Simulation summary

crystal  space group  system  theory  result  lab value
Fe<sub>4</sub>CoCuNi<sub>2</sub>  P4/mmm, No. 123  (2,2) superlattice  PBE  ρ 8.376 g/cm^3; ⟨d<sub>NN</sub>⟩ 2.515 angstrom; lattice parameter along the a axis 2.526 angstrom; unit cell dimension c 28.80 angstrom; average distance d<sub>avg</sub> from Co to the 12 nearest atoms 2.515 angstrom; average distance d<sub>avg</sub> from Cu to the 12 nearest atoms 2.571 angstrom  -
ZnCdSeTe  Pmm2  1 + 1 superlattice  PBEsol  ρ 5.738 g/cm^3; ⟨d<sub>NN</sub>⟩ 2.559 angstrom; lattice parameter along the a axis 4.250 angstrom; lattice constant b 4.300 angstrom; unit cell dimension c 6.087 angstrom; average distance d<sub>avg</sub> from Cd to the 4 nearest atoms 2.703 angstrom  -
MgCdSi<sub>2</sub>As<sub>2</sub>P<sub>2</sub>  C2, No. 5  (1,1) superlattice  r²SCAN  ρ 3.768 g/cm^3; ⟨d<sub>NN</sub>⟩ 2.363 angstrom; lattice parameter along the a axis 8.193 angstrom; lattice constant b 10.59 angstrom; unit cell dimension c 5.762 angstrom; lattice parameter β (conventional cell) 134.5 degrees  -
WZ indium arsenide  -  -  PBE  ρ 5.314 g/cm^3; ⟨d<sub>NN</sub>⟩ 2.678 angstrom; lattice parameter along the a axis 4.368 angstrom; unit cell dimension c 7.176 angstrom; average distance d<sub>avg</sub> from As to the 4 nearest atoms 2.680 angstrom  a = 4.274 Å (wurtzite); InAs (cubic, F-43m): density = 5.667 g/cm³ (300 K)
cubic strontium stannate  Pm-3m, No. 221  -  PBE  ρ 6.089 g/cm^3; ⟨d<sub>NN</sub>⟩ 2.224 angstrom; lattice parameter along the a axis 4.109 angstrom; average distance d<sub>avg</sub> from Sn to the 6 nearest atoms 2.054 angstrom  SrSnO3 (orthorhombic, Pnma): density = 6.56 g/cm³ (powder, X-ray density)
Ta<sub>3</sub>CN<sub>2</sub>  P-6m2, No. 187  -  PBEsol  ρ 14.86 g/cm^3; ⟨d<sub>NN</sub>⟩ 2.214 angstrom; lattice parameter along the a axis 2.960 angstrom; unit cell dimension c 8.584 angstrom; average distance d<sub>avg</sub> from Ta to the 6 nearest atoms 2.229 angstrom  -
HfTiBC  Pc  2 + 2 superlattice  PBEsol  ρ 9.478 g/cm^3; ⟨d<sub>NN</sub>⟩ 2.007 angstrom; lattice parameter along the a axis 5.932 angstrom; lattice constant b 4.797 angstrom; unit cell dimension c 6.137 angstrom; lattice parameter β (conventional cell) 90.03 degrees  -
TiVMo  Imma, No. 74  -  PBEsol  ρ 6.963 g/cm^3; ⟨d<sub>NN</sub>⟩ 2.660 angstrom; lattice parameter along the a axis 4.981 angstrom; lattice constant b 5.224 angstrom; unit cell dimension c 7.139 angstrom; average distance d<sub>avg</sub> from V to the 16 nearest atoms 3.015 angstrom  -
MoWS<sub>2</sub>Te<sub>2</sub>  P3m1, No. 156  (1,1) superlattice  PBE+D3(BJ)  ρ 8.153 g/cm^3; ⟨d<sub>NN</sub>⟩ 2.519 angstrom; lattice parameter along the a axis 3.318 angstrom; unit cell dimension c 12.80 angstrom; average distance d<sub>avg</sub> from W to the 6 nearest atoms 2.572 angstrom; average distance d<sub>avg</sub> from Mo to the 6 nearest atoms 2.565 angstrom  -
Ba<sub>2</sub>AsPBr<sub>2</sub>  Pc, No. 7  (4,4) superlattice  PBEsol  ρ 4.628 g/cm^3; ⟨d<sub>NN</sub>⟩ 2.788 angstrom; lattice parameter along the a axis 9.370 angstrom; lattice constant b 9.729 angstrom; unit cell dimension c 9.880 angstrom; lattice parameter β (conventional cell) 120.6 degrees  -
Mn2CoNiSi2  P-3m1  2 + 2 superlattice  PBEsol  ρ 7.130 g/cm^3; ⟨d<sub>NN</sub>⟩ 2.332 angstrom; lattice parameter along the a axis 3.909 angstrom; unit cell dimension c 9.985 angstrom; average distance d<sub>avg</sub> from Co to the 11 nearest atoms 2.458 angstrom; average distance d<sub>avg</sub> from Ni to the 11 nearest atoms 2.497 angstrom  -
TaWN  R-3m, No. 166  (4,4) superlattice  LDA  ρ 17.08 g/cm^3; ⟨d<sub>NN</sub>⟩ 2.147 angstrom; lattice parameter along the a axis 2.906 angstrom; unit cell dimension c 60.41 angstrom; average distance d<sub>avg</sub> from Ta to the 3 nearest atoms 2.152 angstrom; average distance d<sub>avg</sub> from W to the 3 nearest atoms 2.145 angstrom  -